{"compound": "In₂Al₂PAs₃", "space_group": "P-4m2, No. 115", "system": "-1% (110) biaxial strain", "method": "PBEsol", "wavenumber of the lowest-lying optical phonon at the Brillouin zone centre (negative if imaginary) [1/cm]": 54.50}
{"compound": "NaLi5Br2I4", "space_group": "Cmmm", "method": "GW (G0W0@r2SCAN)", "theoretical band-gap energy [eV]": 6.34}
{"compound": "Cd₃PBr₂Cl", "space_group": "Pm, No. 6", "method": "PBEsol", "wavenumber of the lowest-lying optical phonon at the Brillouin zone centre (negative if imaginary) [1/cm]": 25.59}
{"compound": "Ti3Pt", "space_group": "Pm-3n", "system": "+1.5% shear strain between [001] and [110]", "method": "PET-OMat-S (machine-learned potential)", "wavenumber of the lowest-lying optical phonon at the Brillouin zone centre (negative if imaginary) [1/cm]": 112.2}
{"compound": "SrB2SiS6", "space_group": "P1", "method": "r2SCAN+D4", "remark": "doubtful: it includes the strain energy of another functional's geometry", "formation energy from the elements [eV/atom]": -1.07}
{"compound": "CsRbLi₄AsP", "space_group": "Pmm2, No. 25", "method": "PET-MAD-S 1.6+D3(BJ) (machine-learned potential)", "V/N [Å^3/atom]": 24.3}
{"compound": "Cd₂Zn₂Se₃Te", "space_group": "Cm, No. 8", "method": "PBEsol", "formation energy from the elements [eV/atom]": -0.54}
{"compound": "SrTlGaP₂", "space_group": "C2/m, No. 12", "method": "HSE06", "conduction-band effective mass [m_0]": 0.07}
{"compound": "Zr₂SiGeTeSe", "space_group": "Pmm2, No. 25", "method": "SG4", "remark": "doubtful: it relaxed to a cell whose proportions differ from the given one's by over 8%", "formation energy referenced to the P4mm phases of Zr₂Si₂TeSe and Zr₂Ge₂TeSe [meV/atom]": 4.331}
{"compound": "RbBa₂TaO₅", "space_group": "Immm, No. 71", "method": "MACE-MPA-0 (machine-learned potential)", "V/N [Å^3/atom]": 18.7}
{"compound": "Ba2TiSnO6", "space_group": "Fm-3m", "method": "PBEsol", "V/N [Å^3/atom]": 13.3}
{"compound": "LiFeF₆", "space_group": "R-3, No. 148", "system": "shear strain of +3.6% between the [0001] and [11-20] directions", "method": "r²SCAN", "theoretical band-gap energy [eV]": 2.30}
{"compound": "brookite (titanium dioxide)", "system": "shear strain of +4.5% between the [100] and [001] directions", "method": "r2SCAN0", "theoretical smallest direct gap [eV]": 4.971, "energy difference ΔE with respect to the unstrained lattice [meV/atom]": 8.003, "τ [GPa]": 5.414, "observed": "unstrained TiO2 (brookite, Pbca): band gap 3.0 eV"}
{"compound": "Li₃LaSb₂", "space_group": "P-3m1, No. 164", "system": "same cell size and shape as Li₃LaBi₂", "method": "LC-ωPBE", "theoretical smallest direct gap [eV]": 5.210}
{"compound": "Cd₂ZnSeTe₂", "space_group": "I-4m2, No. 119", "method": "PBEsol", "bulk modulus B0 [GPa]": 47}
{"compound": "Nb₂VS₃", "space_group": "R32, No. 155", "method": "HSE06", "remark": "doubtful: it includes the strain energy of another functional's geometry", "formation energy referenced to the P-6m2 phases of NbS and VS [meV/atom]": 26.54}